formula, functional, average high-frequency dielectric constant, polarization-averaged long-wavelength refractive index, birefringence n∥ − n⊥ relative to the optic axis, experiment
reidite (ZrSiO4), LDA, 4.568, 2.137, -0.013, "ZrSiO4 (phase not stated): electronic permittivity 3.8 (refractive index squared); ZrSiO4 (zircon, I41/amd): refractive index 1.923 (white light), size of the birefringence 0.055 (single crystal, visible)"